First-principles data

We ran HSE06 on Ra2LaReO6 in Fm-3m and found that its magnetization M is 0.0 Bohr magnetons per atom.
We ran r2SCAN on KBaAg2O4 in P4/mmm and found that its magnetization M is 0.0 Bohr magnetons per atom.
We ran r2SCAN on Co2Al2Si in P-3m1 and found that its magnetization M is 0.0 Bohr magnetons per atom.
When Ni2TlP2 in I4/mmm is calculated with r²SCAN+rVV10, the magnetization M is 0.0 Bohr magnetons per atom.
We ran r²SCAN+U on rubidium hexafluorocobaltate(III) in C2/m (remark: the magnetic order is undecided) and found that its magnetization M is 0.0 Bohr magnetons per atom.
When La2CuNiO6 in C2/m is calculated with r²SCAN+U (remark: the magnetic order is undecided), the magnetization M is 0.0 Bohr magnetons per atom.
When NaBiMn2O6 in R3 is calculated with r²SCAN+U, the magnetization M is 0.6 Bohr magnetons per atom.
When CeNi2Bi2 in C2/m is calculated with PBE, the magnetization M is 0.0 Bohr magnetons per atom.
We ran r2SCAN on IrPtAl2 in Fm-3m and found that its magnetization M is 0.0 Bohr magnetons per atom.
We ran r2SCAN on KBaW2O6 in P4/mmm (remark: the magnetic order is undecided) and found that its magnetization M is 0.0 Bohr magnetons per atom.
When Mn2RuPt in I4/mmm is calculated with PBE, the magnetization M is 0.0 Bohr magnetons per atom.
When Y2Zn2In in P4/mbm is calculated with r2SCAN, the magnetization M is 0.0 Bohr magnetons per atom.
When RbTlS in F-43m is calculated with r²SCAN+rVV10, the magnetization M is 0.0 Bohr magnetons per atom.
We ran r2SCAN on ordered Mg0.5Cd0.5BeTe2 in I-4 and found that its magnetization M is 0.0 Bohr magnetons per atom.
We ran PBE on lithium manganese dioxide in R-3m and found that its magnetization M is 0.0 Bohr magnetons per atom.
When potassium dititanate in Fddd is calculated with r²SCAN+U, the magnetization M is 0.0 Bohr magnetons per atom.
When CaLa2MgAl2 in Cmmm is calculated with PBE, the magnetization M is 0.0 Bohr magnetons per atom.
When BaSn2F6 in P-3m1 is calculated with PBE, the magnetization M is 0.0 Bohr magnetons per atom.
We ran PBE on Hf2CS MAX phase and found that its magnetization M is 0.0 Bohr magnetons per atom.
We ran r2SCAN on Lu4O5S in C2/m and found that its magnetization M is 0.0 Bohr magnetons per atom.
We ran r2SCAN on Li2Ba2LaN3 in P3m1 and found that its magnetization M is 0.0 Bohr magnetons per atom.
When chalcopyrite CuBSe2 in I-42d is calculated with HSEsol, the magnetization M is 0.0 Bohr magnetons per atom.
When Mn5O6 in C2/m is calculated with r²SCAN+U, the magnetization M is 0.5 Bohr magnetons per atom.
When Sc(OH)2Br in P4_22_12 is calculated with r²SCAN+rVV10, the magnetization M is 0.0 Bohr magnetons per atom.